orthorhombic CaRhSe3 [Cmcm, orthorhombic] by OFR2 (remark: doubtful: it includes the strain energy of another functional's geometry) -> enthalpy of formation -0.98 eV atom⁻¹
tetragonal YMgAsO [P4/nmm, tetragonal] by hybrid DFT (HSE06) -> enthalpy of formation -2.14 eV atom⁻¹
orthorhombic Sc2Te3 [Fddd, orthorhombic] by PET-OMAD-S (machine-learned potential) -> enthalpy of formation -1.24 eV atom⁻¹
ZrTiSe2Te2 [P-3m1] by vdW-DF3-opt1 (remark: doubtful: it includes the strain energy of another functional's geometry) -> enthalpy of formation -1.07 eV atom⁻¹
monoclinic RhCu11 [C2/m, monoclinic] by BLYP -> enthalpy of formation 0.00 eV atom⁻¹
orthorhombic Cu2Bi2TiO4SeS [Cmcm, orthorhombic] by DFT (PBEsol) -> enthalpy of formation -1.27 eV atom⁻¹
cubic Pb2HfZrO6 [Fm-3m, cubic] by SevenNet-l3i5 (machine-learned potential) -> enthalpy of formation -2.46 eV atom⁻¹
triclinic CuFeCl3Br [P1, triclinic] by DFT (PBEsol) -> enthalpy of formation -0.69 eV atom⁻¹
hexagonal LaTlSeTe [P-6m2, hexagonal] by PET-MAD-S 1.6 (machine-learned potential) -> enthalpy of formation -1.52 eV atom⁻¹
trigonal TiNiB [P-3m1, trigonal] by MACE-MPA-0 (machine-learned potential) -> enthalpy of formation -0.49 eV atom⁻¹
orthorhombic TiV2TaSi4 [Pmm2, orthorhombic] by DFT (PBEsol) -> enthalpy of formation -0.43 eV atom⁻¹
Na2H4InO4I [P4/nmm] by DFT (PBEsol) -> enthalpy of formation -1.33 eV atom⁻¹